Calculated properties

Formula	Symmetry	Theory	Result
Br1 F5 Sr1(110) slab	#11	r2SCAN meta-GGA	surface energy γ 0.2 J m⁻²
Zn4Al2Te5	I41/amd	r²SCAN+rVV10	formation enthalpy -0.4 eV/atom
Cd3GaSbSe2S	Pmm2	r2SCAN meta-GGA	atomic volume 28 Å³/atom
Pt2 Se4 Th1	#88	r²SCAN+rVV10 with the gap of HSE06, with independent particles	k$_{film}$(248 nm) 1.70; refractive index n of the film at 248 nm 2.87